Calculated properties

rhombohedral As1 I1 Sr2 (space group R3̄m) | DFT-r2SCAN | θD^el 206.2 K
monoclinic Hf2 O3 (space group C2/m) | DFT-r2SCAN | θD^el 354.2 K